DFT results

compound, case, functional, remark, result
amorphous InGaZnO_x (In/Ga/Zn molar ratio 1/4/1), "Ga atom (bonded to 5 O; 3.83 Å from the defect) at an O vacancy (charge +2; the missing O was bonded to 1 In, 2 Ga and 1 Zn; nearest metals Ga at 1.9 Å, Zn at 2.2 Å, In at 2.3 Å, Ga at 2.4 Å and Ga at 3.5 Å)", DFT-r2SCAN, such values missed their lab check; a learned potential made the glass; includes a lasting rearrangement of the glass, NQCC C_Q for Ga-71 20.1 MHz; quadrupolar asymmetry 0.72
amorphous Ga-Zn-O with Ga:Zn = 5:1, "Ga atom (bonded to 5 O at 1.87 to 1.97 Å), pristine, quenched model 3", LAK on r2SCAN geometries, "such values missed their lab check; a learned potential made the glass; the sign means little, as η is near 1", NQCC C_Q for Ga-71 8.5 MHz